* reaction Ir(MeCp)(chd)(g) + 12 H2O(g) → Ir(s) + C6H6(g) + 6 CO2(g) + 33/2 H2(g), chd: 1,3-cyclohexadiene: CCSD(T) with measured sublimation enthalpies ΔH_298K for the reaction 4.77 eV
* hydroxylated α-Al2O3(0001) with a bridging OH density of 15.3 nm⁻², band of the antisymmetric C-H stretch of CH3 bonded to C (4 modes per cell) at the reacting site after the step Ru(dmbd)(CO)3 → Ru(dmbd)(CO)2* + CO (dmbd = 2,3-dimethylbutadiene), simulation cell of 1.4 nm²: rev-vdW-DF2 (remark: not checked against measurements; the product may have lower forms) integrated IR absorption intensity per cell, polarised along the surface normal 6.4 km/mol
* SiO2 film on Si3N4, Si atom (bonded to 3 N at 1.75 to 1.79 Å and 1 Si at 2.42 Å; 1.5 Å from the defect's centre; 0.5 Å into the amorphous Si3N4 from the interface) at an O vacancy (charge -1; spin moment 1 μB; 0.3 Å into the amorphous Si3N4 from the interface) in a stack: PBEsol ΔSCF on HSE06 geometries (remark: atoms' shifts narrowly missed their lab check; one small model of the interface; the mean of any spin-split line; the carrier is trapped on other atoms nearby; the frozen core made Si's shifts 12% too large in test molecules) Si 2p core-level shift (CLS) referenced to the same atom in the defect-free cell -1.09 eV
* monoclinic ZrO2 (space group P21/c), Sr on Zr's site next to Ta on Zr's site, charge 0, spin 1/2, about C1 symmetry, nucleus: Zr with 7 O at 2.04 to 2.31 Å, 3.91 Å from the atom with the most spin: HSE06 hybrid DFT (remark: this charge is never the stable one; the isotropic part lacks core polarization) b(⁹¹Zr) (axial hf coupling, A∥ = a + 2b) -3.49 MHz
* polar orthorhombic (Pca21) HfO2 with Sr on 6.25% of the cation sites and compensating vacancies on 3.12% of the O sites, (001) film at +2% biaxial strain, one quasi-random Hf30Sr2O62 cell, lowest unconstrained path found for polarization reversal in 32 formula units: r2SCAN meta-GGA (remark: not checked against measurements; the path passes a structure below both polar states) ferroelectric switching energy barrier 29.5 meV per formula unit
* wet-etch step in which aqueous F⁻ breaks the Mo-O bond of the MoO3 cluster model MoO2(OH)-OMoO2OH, 2 extra explicit H2O, [etchant] = 1 M, incoming ligand coordinates to the metal first: ωB97M-V/SMD//B3LYP-D4 (remark: this method missed its lab check; includes the metal's uptake of water; the metal may hold too few waters; forms with a further bridge, which can be much lower, were left out) electronic energy of the entrance-channel complex relative to the separated-reactant asymptote -104.4 kJ mol⁻¹, electronic energy of TS1 (Mo–F bond formation and H transfer) relative to the separated reactants -96.3 kJ mol⁻¹, electronic energy of the intermediate (bond intact, new non-water ligand on the metal) relative to separated reactants -141.8 kJ mol⁻¹, E_elec(TS2, Mo–O breaking and H transfer) − E_elec(separated reactants) -80.1 kJ mol⁻¹, ΔE_elec of the product complex vs. separated reactants -114.4 kJ mol⁻¹
* O vacancy near the HfO2/Ga-terminated GaAs(001) interface, 0.1 Å into the GaAs from interface 1, the upper cation-terminated (001) face of GaAs against HfO2, total charge 0, reaction: the O vacancy + H2 → 2 H on its cations: HSE06 hybrid DFT (remark: one path at one site in one model; not checked against measurements) forward activation energy 1.51 eV
* C (space group Fd-3m), Hg on C's site, charge 0, spin 1, about C2v symmetry, nucleus: C with 4 C at 1.52 to 1.55 Å, 2.28 Å from the atom with the most spin, mean of 6 alike: r2SCAN on HSE06 geometries (remark: in a test radical the isotropic part was over 25% off the all-electron value) A_iso(¹³C) 17.7 MHz, dipolar ¹³C hyperfine coupling constant T (A∥ = a_iso + 2T) 2.33 MHz
* the aqueous oxidation of the Si-Si bond of Si(SiH3)(OH)2-SiH3 (a cluster model of silicon) by H2O2, 6 further explicit waters, etchant at 1 mol/L, multistep oxidation: r2SCAN-D4/SMD//B3LYP-D4 (remark: this method missed its lab check) largest free energy barrier at 25 °C measured from the reactants or any preceding minimum 54.5 kJ mol⁻¹, common logarithm of the transition-state theory (TST) rate per bond per second in 1 molar etchant at 25 °C 3.2
* TiAlN2 (space group I41/amd, No. 141), iridium interstitial, ordered alloy: r2SCAN meta-GGA Ir Bader charge -0.88 e, Ir magnetic moment 0 μB, Ω_rel 28.7 Å^3, closest Ir-N contact 1.96 angstrom, closest Ir-Al contact 2.18 angstrom, closest Ir-Ti contact 2.39 angstrom
* clean AlN(10-10), surface Al atom (bonded to 4 N, and to Ga of the adsorbate; 1.0 Å below the adsorbate-free surface's top heavy atom) beside reacted GaEt3 (split into C4H10Ga (on Al and N) and C2H5 (on Al)), surface coverage 1.08 nm⁻²: r2SCAN on r2SCAN+rVV10 geometries (remark: other products may be lower) net Bader charge of the aluminum atom in the ground state 2.40 e, Bader charge of Al with the core hole (hole charge included) 2.69 e
* 4H-SiC (space group P63mc), B on C's site next to a vacancy of Si, on the hexagonal site of C and the quasi-cubic site of Si, net spin 1 μB at charge -2 and 0 μB at charge -3: HISS (remark: the same atoms are lower as another defect; such values missed their lab check) reorganization energy in charge state -2, from the optimized geometry of charge state -3 0.41 eV, mean number of phonons emitted (Huang–Rhys factor) on relaxing in charge state -2 from the charge -3 geometry 5.6, effective vibrational quantum ħΩ at charge -2 along the generalized coordinate Q between charge states -2 and -3 66 meV, reorganization energy in charge state -3, from the optimized geometry of charge state -2 0.42 eV, mean number of phonons emitted (Huang–Rhys factor) on relaxing in charge state -3 from the charge -2 geometry 5.6, effective vibrational quantum ħΩ at charge -3 along the generalized coordinate Q between charge states -2 and -3 69 meV